First-principles data

With harmonic transition-state theory on RPBE//rev-vdW-DF2, we obtain for the reaction Al(CH3CH(CH2)CH3)(CH2CHCH2)* → Al(CH2CHCH2)* + CH3CH(CH2)CH3* on Al/Co-terminated CoAl(110) a log10 of the forward rate constant in s⁻¹ (200 °C) of -3.1, a log10 of the forward rate constant in s⁻¹ (300 °C) of -0.5, a log10 of the forward rate constant in s⁻¹ (400 °C) of 1.3 and a log10 of the backward rate constant in s⁻¹ (300 °C, per site at unit coverages) of 3.8. Calculations on the reaction CH3C(CH2)(O)C(CH2)CH2* → CH3C(CH2)(O)C(CH)CH2* + H* on Ru(10-11) with r²SCAN+rVV10//rev-vdW-DF2 (remark: the same calculation in rev-vdW-DF2 missed its lab check) yield an activation barrier from the adsorbed reactant of 0.54 eV. With r²SCAN+rVV10, we obtain for copper cluster (n = 3) on a monolayer WS2 support (lowest-energy structure lying parallel to the surface) a shortest Cu-Cu distance within the cluster of 2.28 Å, a shortest distance to a surface S atom of 2.18 Å, a net Bader charge on the cluster of 0.51 e, a net Hirshfeld spin moment on the cluster of 0.3 μB and an adhesion energy against the free cluster frozen in this shape (positive if bound) of 2.21 eV. With HSE06 ΔSCF on r²SCAN geometries, we obtain for an O atom (neighbours Ga at 1.75 Å (which has 3 O), Zn at 1.98 Å (5 O), Zn at 2.01 Å (4 O); 3.06 Å from the defect) at an O vacancy (charge +2; the missing O was bonded to 2 Ga and 1 Zn; nearest metals Ga at 2.3 Å, Ga at 2.8 Å, Zn at 3.4 Å and In at 4.0 Å) in amorphous InGaZnO4 of low density (5.24 g/cm³) (remark: not checked against measurements; a learned potential made the glass; without the cell's charged background, about 0.2 eV higher per unit of positive charge) a core-level O 1s binding-energy shift (relative to its element's mean in the defect-free film) of 0.09 eV. Calculations on Si-Ge bond breaking by acid hydrolysis (H3O⁺, aqueous) in the Si(GeH3)(OH)2-GeH3 cluster model of SiGe (adduct-free direct pathway, 1 M etchant, 3 added explicit waters) with ωB97M-V/C-PCM//B3LYP-D4 (remark: this method missed its lab check; in ωB97M-V/SMD it lies below a neighboring minimum, so is no barrier from that side; probably too high, as the hydronium must stay beside the bond) yield a Gibbs energy of the second transition state relative to the separated reactants (2 H transfers, 25 °C) of 117.8 kJ/mol. With ωB97M-V//r²SCAN+rVV10, we obtain for the reaction O-H* + MoO2Cl2 → O-MoO2Cl* + HCl at a full inhibitor layer of butylphosphonic acid (bound by BuPO3H2 + OH* → PC4H10O3* + H2O; 3.4 per nm²), less one molecule per cell, on amorphous TiO2 with 4.1 OH per nm² (1.46 nm² cell) (remark: not checked against measurements; one patch of a glass that a learned potential made; the reference layer relaxed to a lower form; the separated products may be too high) a reaction energy (from the separated reactants to the separated products) of 1.16 eV. With r²SCAN, we obtain for an H atom (neighbours Ga at 1.55 Å (which has 3 O); nearest O at 2.55 and 2.68 Å) at interstitial H (charge -1; as H on metal; nearest metals Ga at 1.5 Å, In at 3.0 Å, In at 3.0 Å, Ga at 3.1 Å and Ga at 3.2 Å) in amorphous In-Ga oxide (In:Ga = 1:2) (remark: such values missed their lab check, which had only other elements; a learned potential made the glass; usually not the lowest form at this charge) a quadrupole coupling C_Q of ²H of 0.082 MHz and a field-gradient asymmetry η of 0.03. With LAK on r²SCAN geometries, we obtain for InAs (F-43m) with Si on 6.25% of the In sites (1.1×10²¹ cm⁻³) (periodic array of neutral dopants, at the undoped r2SCAN+rVV10 lattice, no spin-orbit coupling) (remark: not checked against measurements) a number of free electrons per dopant of 1. Calculations on an adatom of lutetium on the Lu–Si-terminated (001) facet of LuSi in the CrB structure (bulk-truncated surface) with RPBE (remark: not checked against measurements; this ideal face wouldn't be stable in equilibrium) yield an effective formation energy (against the bulk, stoichiometric crystal at 300 °C) of 1.45 eV. Calculations on cyclo[CCCHCHCH] adsorbed on Al-terminated Al3Ti(110) with rev-vdW-DF2 (remark: this method missed its lab check) yield a formation energy (against CH4(g) and H2(g)) of 5.84 eV. With r²SCAN, we obtain for an O atom (bonded to 1 In and 2 Ga; 3.83 Å from the defect) at an O vacancy holding two H (charge +2; as one H on metal and a hydroxyl; the missing O was bonded to 3 In; nearest metals In at 1.8 Å, In at 2.2 Å, In at 2.3 Å, In at 3.7 Å and In at 3.7 Å) in amorphous indium gallium oxide with an atomic In:Ga ratio of 3:1 (remark: such values missed their lab check; a learned potential made the glass) a quadrupole coupling C_Q of ¹⁷O of 5.79 MHz and a field-gradient asymmetry η of 0.18. With ωB97M-V/C-PCM//B3LYP-D4, we obtain for the aqueous cleavage of the Si-N bond of Si(NHSiH3)2(OH)-NHSiH3 (a cluster model of silicon nitride) by NH3 (3 further explicit waters, etchant at 1 mol/L, associative path) (remark: this method missed its lab check) a Gibbs energy of the reactant complex relative to the separated reactants (25 °C) of 30.0 kJ/mol, a Gibbs energy of the first transition state relative to the separated reactants (Si-N forms, 25 °C) of 104.0 kJ/mol, a Gibbs energy of the intermediate relative to the separated reactants (adduct, 25 °C) of 98.1 kJ/mol and a Gibbs energy of the product complex relative to the separated reactants (25 °C) of 31.6 kJ/mol. With r²SCAN+rVV10, we obtain for zincblende AlN with 4.17% of the cations replaced by Hf and 4.17% of the anions by C (0 GPa, Al46Hf2C2N46 quasirandom supercell, single configuration) (remark: the same calculation in HSE06 missed its lab check) a calculated band gap (counting any defect levels) of 3.1 eV. With RPBE//rev-vdW-DF2, we obtain for NO* + * → N* + O* on W(110), with * a surface site (remark: not checked against measurements) a reaction energy (each species adsorbed separately) of -3.25 eV. With B2GP-PLYP-D3(BJ)//ωB97X-D3(BJ), we obtain for the gas-phase dissociative ionization e⁻ + InMe2(OSiH3) → InMe(OSiH3)⁺ + CH3 + 2 e⁻ (remark: not checked against measurements) a thermochemical threshold energy at 0 K of 9.27 eV. With r²SCAN, we obtain for Mn replacing Hf (Mn_{Hf}) in baddeleyite-type hafnia (μ_tot(q = 0) = 3 μB, μ_tot(q = -1) = 4 μB) (remark: this method missed its lab check) a transition level above valence band (0/-1) of 1.78 eV and a transition level below conduction band (0/-1) of 2.81 eV. With r²SCAN, we obtain for Ti3B4 in Immm, orthorhombic (remark: not checked against measurements) a share of the projected density of states at the Fermi level (Ti s orbitals) of 2 %, a share of the projected density of states at the Fermi level (Ti p orbitals) of 1 %, a share of the projected density of states at the Fermi level (Ti d orbitals) of 85 %, a share of the projected density of states at the Fermi level (B s orbitals) of 1 % and a share of the projected density of states at the Fermi level (B p orbitals) of 12 %. With RPBE on r²SCAN+rVV10 geometries, we obtain for one Al atom on unsupported 1H-MoS2 monolayer at 4% biaxial tensile strain with a closest pair of S vacancies split between the two faces (remark: not checked against measurements) a barrier to pass through the sheet from where it lands of 1.80 eV. Calculations on an N atom (in C6H19N3Sb; bonded to 2 C and Sb) of reacted Sb(NMe2)3 (turned into C6H19N3Sb (with H from the slab, on O)) on (101)-oriented α-cristobalite SiO2 with a single-silanol surface concentration of 4.9 × 10¹⁴ cm⁻² (at a coverage of 0.61/nm²) with r²SCAN+rVV10 (remark: other products may be lower) yield a shortest bond length N-C of 1.44 Å, a longest bond length N-C of 1.45 Å, a bond length N-Sb of 2.09 Å and a height above the adsorbate-free surface's top heavy atom of 4.1 Å. Calculations on Si2Cl6 on amorphous Si3N4 bearing NH2 and NH at 4.3 and 4.3 per nm², respectively (molecular adsorption, coverage 0.86 nm⁻²) with HSE06-D3//r²SCAN+rVV10 (remark: not checked against measurements; one small patch, and a learned potential made the glass; the surface is metastable, as it has a lower form) yield an adsorption energy (negative if bound) of -1.30 eV. Calculations on Cl on O's site next to a vacancy of O in alpha-Al2O3 in R-3c (charge 0, spin 1/2, about C1 symmetry, nucleus: Al with 5 O at 1.86 to 2.05 Å, 2.43 Å from the atom with the most spin) with HSE06 yield a quadrupole coupling eQVzz/h of ²⁷Al of -12.8 MHz, a field-gradient asymmetry η of 0.11, a net spin on the atom (in its Voronoi cell) of 0.192 electrons, a net s spin on the atom (in its PAW sphere) of 0.057 electrons, a net p spin on the atom (in its PAW sphere) of 0.052 electrons and a net d spin on the atom (in its PAW sphere) of 0.012 electrons. With r²SCAN+rVV10, we obtain for Sc-doped wurtzite AlN with Sc on 16.7% of cation sites, confined to alternate (0001) planes (lowest unconstrained ferroelectric switching pathway identified for 48 f.u., Al40Sc8N48 supercell, zero external stress) (remark: not checked against measurements) a switching barrier of 81.3 meV per formula unit. Calculations on clean, atomically flat fcc Cu(331) (primitive surface unit cell) with r²SCAN (remark: not checked against measurements) yield a fraction of electrons reflected into another band of 0.00. Calculations on the reaction C6H13* + H2 → C6H14 + H* at a full inhibitor layer of hexanethiol (bound by HexSH → C6H13* + S* + ½ H2; 2.6 per nm²) on pristine Mo(110) (1.54 nm² surface unit cell, gas-phase pressure of 10 Pa) with transition-state theory on r²SCAN+rVV10 (remark: this method missed its lab check on layers' densities and losses) yield a log10 of the rate constant of desorption of the gaseous product in s⁻¹ (250 °C) of 10.7 and a log10 of the reaction probability per collision (250 °C) of -3.8.